Simulation summary

According to HSE, the N_O defect (site 1 of 3) in V2O5 (space group Fdd2, No. 43) (x_N = 10%) has a calculated largest Eg near the Fermi energy of 2.193 eV, a calculated HOMO-LUMO gap of 2.193 eV, a total spin moment per cell of 1 μ_B and a largest local magnetic moment (spin contribution) of 0.658 μ_B. Experimentally, undoped V2O5 (Pmmn) has a band gap of 2.1 eV.
According to HSE, Cd6MgSeTe6 (space group R3m, No. 160) has a calculated largest Eg near the Fermi energy of 1.561 eV and a calculated HOMO-LUMO gap of 1.561 eV.
At the DD-PBE0+SOC level, cubic perovskite SrSiO3 shows a calculated largest Eg near the Fermi energy of 5.714 eV and a calculated HOMO-LUMO gap of 5.714 eV.
According to DD-RSH-CAM, a neutral Na vacancy (site 5 of 5) in Na4NiTeO6 (space group P-1) (48-atom cell) has a calculated largest Eg near the Fermi energy of 3.403 eV, a calculated HOMO-LUMO gap of 3.403 eV, a total spin moment per cell of 7 μ_B and a largest local magnetic moment (spin contribution) of 1.828 μ_B.